First-principles data

compound  space group  case  method  remark  result
AlN  -  Ni_Al, charge -1, spin 1, about Cs symmetry, nucleus: Al with 4 N at 1.86 to 1.90 Å, 3.04 Å from the atom with the most spin  r²SCAN on HSE06 geometries  -  ²⁷Al CQ -2.29 MHz; N↑ − N↓ in the atom's Voronoi cell 0.003 electrons
gaseous TiCl4(NCMe)  -  name: (acetonitrile)tetrachlorotitanium  ωB97M-V//ωB97X-D3(BJ)  not checked against measurements; unsure, as CCSD(T) disagrees; the ion may have a lower form  adiabatic electron affinity (anion is a weakly bound complex of fragments) 3.17 eV
hydroxylated α-Al2O3(0001), with 15.3 bridging OH per nm²  -  recoil ejection of H from the surface, kick along the outward normal to the H atom, which has 1 H-O bond to the surface and is outermost, 1.37 nm² cell at 0 K  PBEsol on r²SCAN geometries  not checked against measurements  unrelaxed removal energy of neutral H (all atoms fixed) 5.23 eV
oxygen vacancy (V_O) in amorphous indium gallium zinc oxide with In:Ga:Zn = 5:1:3  -  averaged over 4 sites, each O site surrounded by 3 In + 1 Zn, Fermi level at the conduction band minimum, referenced to ½O2  hybrid DFT (HSE06)  a learned potential made the glass; not checked against measurements  formation energy in charge state +2 2.53 eV
the transition state for diffusion of Cl into the Al-terminated Al3Ti(110) surface  -  1.4 Cl atoms/nm², between its most stable site on the surface and that 2.15 to 5 Å deep  rev-vdW-DF2  the saddle leads to a state with a displaced host atom  maximum relaxation distance of any host atom 0.70 Å; host-lattice distortion energy E_dist 3.04 eV
4H-SiC  #186  substitutional Mg impurity at the Si site paired with a substitutional vanadium impurity at the Si site, 4H polytype, charge -1, Cs symmetry, local vibrational mode: the 4th highest of 5, mostly of atoms other than the defect's Mg, in a phonon gap  DFT (r2SCAN)  its lab check passed, but had no case like this; the structure may be metastable in r2SCAN  vibrational frequency in the harmonic approximation 701 cm⁻¹; harmonic mode frequency ω (defect Mg as ²⁶Mg instead of ²⁴Mg) 700 cm⁻¹; harmonic frequency with ¹³C replacing one ¹²C atom 2.10 Å from the defect's Mg 685 cm⁻¹
α-Ga2O3  -  Cr_Ga, neutral defect with 3 unpaired electrons, concentration 1 × 10²⁰ cm⁻³, directionally averaged  HSE06 (partly with r²SCAN force constants) + T-matrix and Boltzmann transport  the same calculation in r2SCAN missed its lab check; leaves out scattering by the defect's spin or reorientation  phonon thermal conductivity at 300 K with the defect's mass mismatch but unchanged force constants 14.6 W m⁻¹ K⁻¹; lattice thermal conductivity κL at 300 K including only the force-constant perturbation of the defect 14.5 W m⁻¹ K⁻¹
a 5-atom Zn cluster on bare TiC(100)  -  unreacted with the surface  r²SCAN+rVV10  this method missed its lab check  total energy difference, heaped or upright configuration minus flat-lying configuration -0.20 eV